Calculated properties

We ran PBEsol on CaCoN(101) (#131) and found that its work function φ is 3.05 eV.

When the (100) surface of BaTi2Te4 (C2/m) is calculated with r²SCAN, the work function φ is 1.56 eV.

When U2ZnGa3(11-20) (#194) is calculated with r²SCAN, the work function φ is 4.06 eV.

When CuAl(100) (#198) is calculated with PBEsol, the work function φ is 4.37 eV.

When Y2CrNiSi4(102) (#59) is calculated with r²SCAN, the work function φ is 3.40 eV.

We ran r2SCAN+rVV10 on NbMn2(105) (#139) and found that its work function φ is 4.19 eV.

We ran r²SCAN on Ti2P(130) (#58) and found that its work function φ is 4.20 eV.

When the (-111) surface of Fe13Si2 (P-1) is calculated with r²SCAN, the work function φ is 4.16 eV.

We ran r²SCAN on Mn2Ni2H(010) (#64) and found that its work function φ is 4.48 eV.

When W2GeSi3(100) (#51) is calculated with r²SCAN, the work function φ is 4.30 eV.

We ran r²SCAN on the (001) surface of ZrTiCr2Ge2 (P4/nmm) and found that its work function φ is 3.47 eV.

We ran r²SCAN on the (001) surface of FeB-type TiSi (Pnma) and found that its work function φ is 3.95 eV.

When Mn4Cu(103) (#139) is calculated with r²SCAN, the work function φ is 3.98 eV.

When Mn3B4(150) (#71) is calculated with r²SCAN, the work function φ is 4.59 eV.

When W5Si3(112) (#140) is calculated with r²SCAN, the work function φ is 4.40 eV.

When BaSn2(0001) (#164) is calculated with r²SCAN, the work function φ is 1.52 eV.

We ran r2SCAN+rVV10 on MoCr2Mn2(102) (#139) and found that its work function φ is 4.09 eV.

We ran r²SCAN on MnFeB(20-1) (#12) and found that its work function φ is 4.61 eV.

We ran PBEsol on MnTh2N3(110) (#71) and found that its work function φ is 2.86 eV.

When the (113) surface of W3Al8 (C2/m) is calculated with r²SCAN, the work function φ is 4.47 eV.

When Pt5Cd4In8(010) (#38) is calculated with r²SCAN, the work function φ is 4.17 eV.

When Nb3Ni2Si3(001) (#63) (spin-unpolarized) is calculated with r²SCAN, the work function φ is 4.98 eV.

We ran r²SCAN on L21 ScAu2In(111) and found that its work function φ is 4.48 eV.

We ran r2SCAN+rVV10 on K2Hg3Sn2(0001) (#166) and found that its work function φ is 3.05 eV.

We ran r2SCAN+rVV10 on RbCdInBi2(001) (#11) and found that its work function φ is 1.50 eV.

When Ti2Pb(10-12) (#194) is calculated with r²SCAN, the work function φ is 4.35 eV.

We ran r²SCAN on TiFeIrSi(100) (#216) and found that its work function φ is 4.28 eV.

We ran PBEsol on the (031) surface of FeCoB (Fmmm) and found that its work function φ is 5.03 eV.

When Zr3Cd2B4(0001) (#160) is calculated with r²SCAN, the work function φ is 4.39 eV.

We ran r²SCAN on Cs2SbBrCl5(112) (#141) and found that its work function φ is 5.24 eV.

We ran r²SCAN on Mo2N(100) (#227) and found that its work function φ is 3.89 eV. Experiment gives Mo2N (phase not stated) a work function of 5.33 eV.

We ran r²SCAN on GdFe5Al4(110) (#47) and found that its work function φ is 3.99 eV.